DFT results

Task: estimate the r2SCAN result for neutral antisite nickel on the gallium sublattice (4-fold site) in tetragonal Ga₂NiPtSr in P4/nmm, #129 (periodic cell with 30 atoms).
Answer: DOS within ~0.4 eV of E_F 0.526 states/eV per atom

Q: What does r2SCAN give for a thin film exposing the (101̄0) face of PtCo (ca. 9 Å thick)?
A: The DOS within ~0.2 eV of E_F is 0.743 states/eV per atom, the spin polarisation in the vicinity of the Fermi level is -44.75 % and the maximum site-projected spin moment is 2.189 μ_B.

Q: What does r2SCAN give for rhombohedral NbHf₂TiC₄(112̄0) in R3m, #160 (8.0 Å thick layer)?
A: The mean nearest-neighbour (NN) spacing is 2.156 Å, the separation of the film's two opposite outermost atomic planes is 6.465 Å and the shortest nearest-neighbor distance is 2.049 Å.

Task: estimate the optPBE-vdW result for the neutral phosphorus vacancy in orthorhombic RhNbP in Pnma, #62 (periodic cell with 24 atoms).
Answer: DOS within ~0.4 eV of E_F 0.586 states/eV per atom

Q: What does HSEsol give for tetragonal FeSrB(100) in P4/nmm, #129 (7.4 Å thick layer) (remark: doubtful: it includes the strain energy of another functional's geometry)?
A: The E_surf is 1.31 J m-2.

Task: estimate the HSE06+D3 result for a 2D sheet of orthorhombic ZnSbI in Cmcm, #63 (2-layer slab).
Answer: computed min. direct gap 1.317 eV

Task: estimate the HSE06 result for Au2Zn2In in I4/mmm.
Answer: DOS within ~0.4 eV of E_F 0.278 states/eV per atom

Task: estimate the vdW-DF-C09 result for CuAu-type BiLi(110) (16.5 Å thick layer).
Answer: E_vac − E_F 3.67 eV

Q: What does HISS give for substitutional arsenic on the tin site in tetragonal SnCuPd₂ in P4/mmm, #123 (1-in-8 replacement)?
A: The DOS within ~0.4 eV of E_F is 0.370 states/eV per atom.

Task: estimate the HSE06 result for substitutional copper on the zinc site (site 2 of 3) in orthorhombic Zn₄PdPt₃Ca₂ in C222, #21 (1-in-12 replacement).
Answer: DOS within ~0.4 eV of E_F 0.229 states/eV per atom

Q: What does r2SCAN give for tetragonal TiLaGe(100) in P4/nmm, #129 (4.1 Å thick layer)?
A: The DOS within ~0.2 eV of E_F is 0.609 states/eV per atom, the spin polarisation in the vicinity of the Fermi level is -12.31 % and the maximum site-projected spin moment is 0.887 μ_B.

Task: estimate the MACE-MPA-0+D3(BJ) (machine-learned potential) result for monoclinic TaGaSrO₅(010) in C2/c, #15 (9.2 Å thick layer).
Answer: E_surf 2.27 J m-2

Q: What does PBEsol give for Cr substituting for Ru in Ru2B3 in P63/mmc (1 in 16)?
A: The substitutional energy is 0.04 eV.

Task: estimate the PBEsol result for tetragonal Al₄Ni in I4/mmm, #139.
Answer: DOS within ~0.2 eV of E_F 0.334 states/eV per atom

Q: What does PET-OMat-S (machine-learned potential) give for Al substituting for Zn (site 4 of 5) in ZnO in P3m1 (1 in 15)?
A: The substitutional energy is -2.69 eV.

Q: What does SOGGA give for substitutional antimony on the tin site in tetragonal SnTl₂MgTe₄ in I4̄2m, #121 (1-in-4 replacement) (remark: doubtful)?
A: The net spin magnetization integrated over the cell is 0.495 μ_B and the maximum site-projected spin moment is 0.044 μ_B.

Task: estimate the WC result for a neutral Al vacancy (3-fold site) in Ba4SrGaAl5 in P-6m2 (33-atom cell).
Answer: DOS within ~0.4 eV of E_F 0.663 states/eV per atom

Q: What does optB88-vdW give for tetragonal Al₅CuNi₄(110) in P4/mmm, #123 (8.2 Å thick layer) (remark: doubtful: it includes the strain energy of another functional's geometry)?
A: The E_surf is 1.58 J m-2.

Q: What does PET-OMat-S (machine-learned potential) give for monoclinic Ti₂FeSi₂ in C2/m, #12?
A: The formation energy is -0.72 eV atom⁻¹.

Q: What does PET-OMat-S (machine-learned potential) give for the neutral rhodium vacancy (next to 4 Pt, 4 Rh and 4 V) in orthorhombic PtRh₂V in Ama2, #40 (pure-element reservoirs, 32-atom supercell)?
A: The E_form is 1.94 eV.

Q: What does SevenNet-0 (machine-learned potential) give for monoclinic BiLaKCsSe₄ in P2/m, #10?
A: The bulk modulus B_0 is 28 GPa.

Q: What does MACE-MPA-0 (machine-learned potential) give for a neutral Cu vacancy in YCuMnGe2 in I-4m2 (25-atom cell, from the pure elements)?
A: The E_form is 0.74 eV.

Task: estimate the PBEsol result for rhombohedral NiFe₃(0001) in R3̄m, #166 (4.0 Å thick layer).
Answer: net magnetic moment μ 2.27 μB/atom

Task: estimate the HSE06 result for orthorhombic Zn₈Pt₂Mn in Immm, #71 (remark: not the ground state).
Answer: computed E_gap 0.00 eV